Formula	System	Functional	Remark	log10 θ_eq of the intact molecule at 250 °C, neglecting reactions
amorphous SiO2 film surface with an areal OH density of 4.1/nm²	dichlorodimethylsilane adsorbed, 1.45 nm² cell, gas at 10 Pa	transition-state theory on r2SCAN+rVV10	not checked against measurements; one patch of a glass that a learned potential made; the slab has a lower form	-5.5